the reaction Ru(CH3C(O)CHC(CH2)O)(acac)(CO)2* → Ru(acac)(CO)2* + CH3C(O)CHC(CH2)O* on Ru(10-15), acac: acetylacetonate by harmonic transition-state theory on RPBE//rev-vdW-DF2 (remark: the barrier may be far too high, as the path may not begin at the reactant's lowest pose) -> log10 of the rate constant of the forward reaction in s⁻¹ at 200 °C 9.2, log10 of the rate constant of the forward reaction in s⁻¹ at 300 °C 9.8, log10 of the rate constant of the forward reaction in s⁻¹ at 400 °C 10.3, 300 °C reverse rate constant per site at unit coverages, log10(k/s⁻¹) -4.9
MoN(CO)2(a) → MoN(CO)(a) + CO(a) on the molybdenum (110) surface by harmonic transition-state theory on r2SCAN+rVV10//rev-vdW-DF2 (remark: the same calculation in rev-vdW-DF2 missed its lab check on barriers) -> log10 of the rate constant of the forward reaction in s⁻¹ at 200 °C 9.2, log10 of the rate constant of the forward reaction in s⁻¹ at 300 °C 9.9, log10 of the rate constant of the forward reaction in s⁻¹ at 400 °C 10.3, 300 °C reverse rate constant per site at unit coverages, log10(k/s⁻¹) 11.5